{"formula": "Hf0.5Zr0.5O2 in the tetragonal P42/nmc structure with Gd replacing 12.5% of the cations, charge-balanced by vacancies on 3.12% of the O sites", "case": "in-plane lattice fixed to the polar phase's (001) plane at -2% biaxial strain, most stable orientation of this phase, one Hf14Zr14Gd4O62 special quasirandom structure", "xc": "r²SCAN+rVV10", "remark": "this method missed its lab check; the tetragonal cell is distorted, and is tetragonal only on average; nearer to cubic than to tetragonal", "average clamped static dielectric constant": 26.9, "out-of-plane static permittivity at constant strain, with the four-fold axis perpendicular to the film": 23.4, "lowest principal clamped static permittivity ε^S": 23.1, "intermediate principal low-frequency dielectric constant at constant strain, ionic plus electronic": 27.1, "largest principal low-frequency dielectric constant, clamped (fixed strain)": 30.6}
{"formula": "rutile modification of TiO2", "case": "monodomain I-4 phase in a (001) film, in-plane lattice taken 50% of the way from unstrained to that of WO2, ideal rutile axes a ≤ b, fixed cell at 0 K", "xc": "DFT-LDA", "remark": "the same calculation in r2SCAN+rVV10 missed its lab check; undoped rutile TiO2 comes out much too soft", "mean static dielectric constant ε0": 143, "static εr perpendicular to the film surface": 218, "static κ along the a axis": 106, "static κ along the b axis": 106, "static permittivity εc": 218}